formula, case, theory, remark, kinetic energy of all atoms neither sputtered nor reflected at the end of the run (543 fs) [eV], rise in the system's potential energy when the run ends at 543 fs [eV], total energy absorbed by the damping that represents the bulk at the final time of 543 fs [eV]
"Cu(111) loaded with 9.1 Cl per nm², starting from the bare surface", "one impact of a neutral 15 eV Ar atom, incident along the surface normal, on a trajectory passing 0.84 Å from the Cl atom 1.6 Å above the top and 0.17 Å from the Cu atom 0.4 Å below the top, substrate at 0 K", r²SCAN molecular dynamics, "the total energy wasn't well conserved; the adsorbed layer starts crowded, so much of this may come from its strain's release; one trajectory, not a mean", 3.26, 2.71, 8.07